Simulation summary

Within r2SCAN+rVV10, Sr2CdCl6 (P21/c) is found to have an electrons per atom (filled shells, Cd 4d) of 10, a band centre from the valence band top (filled shells, Cd 4d) of -6.47 eV, an electrons per atom (filled shells, Cl 3p) of 5.7 and a band centre from the valence band top (filled shells, Cl 3p) of -1.36 eV.
Within DFT-HSE06, triclinic C₃₂H₃₂Br₂N₄Pd (#2) is found to have a theoretical band gap of 3.69 eV.
Within DFT-r2SCAN, cubic La₆Al₂CO (#225) is found to have an elastic constant (C11) of 129 GPa, an elastic constant (C12) of 32.6 GPa and an elastic constant (C44) of 38.1 GPa.
tetragonal Mg₅AgSn₄ (#123) was studied in DFT-r2SCAN, where its states at the Fermi level equals 0.37 per eV per atom.
tetragonal Sr₂CaAg₂ (#127) was studied in DFT-r2SCAN, where its colour CIELAB (L*) equals 84, its colour CIELAB (a*) equals 3, its colour CIELAB (b*) equals 3 and its colour CIELAB (C*) equals 4.
monoclinic Y₄PTeS₂ (#10) was studied in DFT-r2SCAN, where its absorption of a small sphere in water (400 to 700 nm) equals 25 μm²/μm³ and its absorption of a small sphere in water (700 to 1350 nm) equals 12 μm²/μm³.
Within DFT-r2SCAN, orthorhombic Ti₂Pd₂Au (#63) is found to have a unscreened plasma energy of free electrons of 2.89 eV, a least unscreened plasma energy over polarisations of 2.68 eV, a lowest plasmon of 11.51 eV, a sunlight absorbed by an opaque piece of 48 %, a daylight through a 10 nm film of 23 % and a width of hyperbolic range of 0.00 eV.
Mg5TiRh6 (Cmmm) was studied in DFT-r2SCAN, where its nearest neighbours (Ti–Rh) equals 2.60 Å and its nearest neighbours (Mg–Rh) equals 2.64 Å.
rhombohedral Li₂SnVBr₆ (#146) was studied in r2SCAN+U+rVV10, where its electron density of states mass equals 4.0 m_e, its effective density of conduction states at 300 K equals 2e+20 per cm³, its distance to the next conduction band of its spin equals 0.10 eV, its hole mass equals 7.7 m_e, its hole density of states mass equals 12 m_e and its effective density of valence states at 300 K equals 1e+21 per cm³.
orthorhombic Eu₂SnO₄ (#55) was studied in DFT-r2SCAN, where its elastic constant (C11) equals 217 GPa, its elastic constant (C12) equals 103 GPa, its elastic constant (C13) equals 84.8 GPa, its elastic constant (C22) equals 151 GPa, its elastic constant (C23) equals 84.1 GPa and its elastic constant (C33) equals 197 GPa.
Within DFT-r2SCAN, orthorhombic NiCuAu (#63) is found to have an interband ε2 (3 eV) of 9.8 and an interband ε2 (5 eV) of 5.1.
Within r2SCAN+U, triclinic Cu₂NiTi₃(PO₄)₆ (#1) is found to have an electrons per atom (filled shells, Cu 3d) of 9.1, a band centre from the valence band top (filled shells, Cu 3d) of -4.07 eV, an electrons per atom (filled shells, Ni 3d) of 8.2, a band centre from the valence band top (filled shells, Ni 3d) of -1.64 eV, an electrons per atom (filled shells, Ti 3d) of 1.9 and a band centre from the valence band top (filled shells, Ti 3d) of -4.45 eV.
Within DFT-r2SCAN, orthorhombic SrZn₄Si₂ (#65) is found to have a field gradient Vzz (Sr) of 2.03 ×10²¹ V/m², a field gradient's asymmetry (Sr) of 0.14, a quadrupole coupling size (Sr) of 15.0 MHz, a highest NQR line (Sr) of 2.49 MHz, a field gradient Vzz (Si) of 3.44 ×10²¹ V/m² and a field gradient's asymmetry (Si) of 0.05.
Within DFT-r2SCAN, In5Se (C2/m) is found to have an elastic constant (C46) of 4.2 GPa.
orthorhombic Cs₃InAs₂ (#72) was studied in r2SCAN+rVV10, where its electron mass (along a) equals 0.20 m_e, its electron mass (along c) equals 0.23 m_e and its electron mass (along b) equals 0.24 m_e.
triclinic CaRuO₄ (#2) was studied in DFT-r2SCAN, where its elastic constant (C45) equals -5.6 GPa, its elastic constant (C46) equals -4.7 GPa and its elastic constant (C56) equals -0.7 GPa.